We ran HSE06 (partly with r²SCAN force constants) + T-matrix and Boltzmann transport on In on Si's site in 3C-SiC in F-43m (charge -1, no free-carrier scattering, 1e20 defects/cm³) (remark: the same calculation in r2SCAN missed its lab check on dopants that give free carriers; the defect's scattering is probably a little low; may not be converged in the phonon mesh; from a small supercell, whose images affect the defect strongly) and found that its lattice thermal conductivity at 300 K (free paths limited by boundaries to 20 nm) is 31.6 W/(m K), its lattice thermal conductivity at 300 K (free paths limited by boundaries to 100 nm) is 70.9 W/(m K) and its lattice thermal conductivity at 300 K (free paths limited by boundaries to 1000 nm) is 113 W/(m K).